DFT results

When Ge4Hf2Ta4TiV [Amm2, #38] is calculated with r2SCAN meta-GGA, the mean separation ⟨d⟩ between vanadium and its 5 closest neighbors is 2.731 Å.
When niobium vanadium oxide (Nb3VO10) [Pm, #6] is calculated with HSE06+D3, the mean separation ⟨d⟩ between vanadium and its 5 closest neighbors is 1.842 Å and the mean separation ⟨d⟩ between niobium and its 5 closest neighbors is 1.952 Å.
We ran r2SCAN meta-GGA on magnesium tantalum vanadium oxide (MgTaVO6) [Cm, #8] and found that its mean separation ⟨d⟩ between vanadium and its 5 closest neighbors is 1.849 Å and its mean separation ⟨d⟩ between tantalum and its 5 closest neighbors is 1.952 Å.